Calculated properties

Y3LuO6 [R3], +2.4% biaxial strain in the (0001) plane / DFT-PBE / strain perpendicular to the (0001) plane: -2.206 %
hexagonal vanadium nitride [P6_3/mmc, No. 194], (0001) in-plane biaxial strain of +1.5% / DFT-PBE / strain perpendicular to the (0001) plane: -0.546 %
rhombohedral Ca3Mg3Gd2 [R-3m, No. 166], (0001) in-plane biaxial strain of -1.2% / DFT-PBEsol / strain perpendicular to the (0001) plane: 0.419 %
rhombohedral HfZr2Ti2N5 [R-3m, No. 166], (0001) in-plane biaxial strain of -2.4% / DFT-PBEsol / strain perpendicular to the (0001) plane: 1.961 %
rhombohedral ordered AlAs0.5Sb0.5 [R3m, No. 160], (0001) in-plane biaxial strain of -0.5% / DFT-PBEsol / strain perpendicular to the (0001) plane: 0.275 %
rhombohedral CdMg4S4Te [R3m, No. 160], (0001) in-plane biaxial strain of -1% / DFT-PBE / strain perpendicular to the (0001) plane: 0.796 %
SnSiC2 [P3m1], +2.4% biaxial strain in the (0001) plane / DFT-PBE / strain perpendicular to the (0001) plane: -0.667 %
pilsenite (Bi4Te3) [R-3m, No. 166], (0001) in-plane biaxial strain of +1.5% / DFT-PBE / strain perpendicular to the (0001) plane: -1.828 %
rhombohedral GaAlO3 [R3c, No. 161], (0001) in-plane biaxial strain of +0.5% / DFT (LDA) / strain perpendicular to the (0001) plane: -0.320 %
hexagonal GeSb4Te7 [P-3m1], -0.5% biaxial strain in the (0001) plane / rev-vdW-DF2 / strain perpendicular to the (0001) plane: 0.541 %
rhombohedral ordered GaP0.2As0.8 [R3m, No. 160], (0001) in-plane biaxial strain of +1% / DFT-PBE / strain perpendicular to the (0001) plane: -0.409 %
rhombohedral ordered Sc0.6Al0.4N [R-3m, No. 166], (0001) in-plane biaxial strain of -1.2% / DFT-PBEsol / strain perpendicular to the (0001) plane: 0.470 %
Cu5Ge2 [R-3m], -2.4% biaxial strain in the (0001) plane / DFT-PBE / strain perpendicular to the (0001) plane: 1.947 %
AuIn [P3m1], -3% biaxial strain in the (0001) plane / DFT-PBE / strain perpendicular to the (0001) plane: 2.996 %
Ba6GeN2Te [P-6m2], -0.5% biaxial strain in the (0001) plane / DFT-PBE / strain perpendicular to the (0001) plane: 0.078 %
trigonal CuNiSe2 [P3m1, No. 156], (0001) in-plane biaxial strain of +2% / DFT (r2SCAN) / strain perpendicular to the (0001) plane: -1.259 %
rhombohedral SrZrPt2Bi2 [R3m, No. 160], (0001) in-plane biaxial strain of +1.5% / DFT-PBEsol / strain perpendicular to the (0001) plane: -1.740 %
rhombohedral Pb3CdSSe3 [R3m, No. 160], (0001) in-plane biaxial strain of +1% / DFT-PBEsol / strain perpendicular to the (0001) plane: -1.141 %
trigonal ordered Ga0.5Al0.5N [P3m1, No. 156], (0001) in-plane biaxial strain of +3% / DFT-PBEsol / strain perpendicular to the (0001) plane: -1.618 %
trigonal TiReS3Se [P3m1, No. 156], (0001) in-plane biaxial strain of -3% / PBE+D3(BJ) / strain perpendicular to the (0001) plane: 1.037 %
Zr2SeTe3 [P3m1], +0.5% biaxial strain in the (0001) plane / rev-vdW-DF2 / strain perpendicular to the (0001) plane: -0.289 %
trigonal HfZrTiN3 [P3m1, No. 156], (0001) in-plane biaxial strain of +0.8% / DFT (r2SCAN) / strain perpendicular to the (0001) plane: -0.589 %
trigonal ScAl3O6 [P-3m1, No. 164], (0001) in-plane biaxial strain of -3% / DFT-PBEsol / strain perpendicular to the (0001) plane: 2.141 %
HfMo2N3 [P-6m2], -1.2% biaxial strain in the (0001) plane / DFT (r2SCAN) / strain perpendicular to the (0001) plane: 0.675 %